According to rev-vdW-DF2, a free-standing 2D crystal of Sn2PtS6 [C2/m, No. 12] (layer count 2) has a direction-averaged hole mass m_h (harmonic mean) of 1.105 m0.

According to BEEF-vdW, AlSiS3 [P-31m, No. 162] has a direction-averaged hole mass m_h (harmonic mean) of 0.531 m0.

At the DFT (LDA) level, ZrSnS4 [C2/m] (remark: doubtful: differences from other cells or methods may come from unequal k-meshes, smearings or other settings) shows a direction-averaged hole mass m_h (harmonic mean) of 0.622 m0.

At the DFT-PBEsol level, MgHg2Te3 [Cc] (remark: doubtful: the gap is so narrow that the bands may be inverted) shows a direction-averaged hole mass m_h (harmonic mean) of 0.075 m0.

At the r²SCAN+D3(BJ) level, Bi2Sb2S3Te3 [P2/m, No. 10] (remark: doubtful: the gap is so narrow that the bands may be inverted) shows a direction-averaged hole mass m_h (harmonic mean) of 0.175 m0.

According to r²SCAN+rVV10, CuMoO4 [Cmcm, No. 63] (remark: doubtful) has a direction-averaged hole mass m_h (harmonic mean) of 5.056 m0.

At the vdW-DF3-opt2 level, a free-standing 2D crystal of SnGeO3 [P21/c, No. 14] (1 ML) shows a direction-averaged hole mass m_h (harmonic mean) of 1.006 m0.

According to DFT-r2SCAN, SrGeOSe2 [P212121, No. 19] has a direction-averaged hole mass m_h (harmonic mean) of 0.792 m0.